* Mg6Bi3Sb [Cmc21]: r²SCAN+rVV10 distance to the next valence band 0.05 eV
* Rb3I2Cl [P-3m1]: r²SCAN+rVV10 distance to the next valence band 0.00 eV
* Rb2GeBr4 [I4/mmm]: r²SCAN+rVV10 distance to the next valence band 1.95 eV
* Cs8Sb2Te [Immm]: r²SCAN+rVV10 distance to the next valence band 0.01 eV
* Ag3NbBr2Cl6 [C2/m]: r²SCAN+rVV10 distance to the next valence band 0.01 eV
* ZnIn2SnSb4 [I-42m]: r²SCAN+rVV10 distance to the next valence band 0.00 eV
* Ba3Sn2P4 [C2/c]: r²SCAN+rVV10 distance to the next valence band 0.28 eV
* Dy2Te4O11 [C2/c]: DFT (r2SCAN) distance to the next valence band 0.15 eV
* RbLa2CuSe3S [Cmcm]: r²SCAN+rVV10 distance to the next valence band 0.00 eV
* CsTlSe [P4/nmm]: r²SCAN+rVV10 distance to the next valence band 0.00 eV
* BaSrTaN3 [C2/c]: DFT (r2SCAN) distance to the next valence band 0.31 eV
* Zr2AtBr5 [Amm2]: r²SCAN+rVV10 distance to the next valence band 2.38 eV